Computed values

compound  symmetry  experiment  functional  result
quartz-type GeO2  -  band gap 6.6 eV (hexagonal, quartz type)  r2SCAN+U+rVV10  computed E_g^dir 4.24 eV
AgCuB2S4  I-4, No. 82  -  r2SCANh  computed E_g^dir 2.92 eV; mass density 4.41 g/cm³; formation energy with respect to competing phases 56 meV/atom
PbFCl-type BaIF  -  BaIF (P4/nmm): density 5.45 g/cm³ (Eu-doped)  HSE06+D3  computed E_g^dir 4.81 eV; mass density 5.67 g/cm³; formation energy with respect to competing phases -66 meV/atom
CsSnF5  P4/mmm, No. 123  -  hybrid DFT (HSE06)  computed E_g^dir 7.11 eV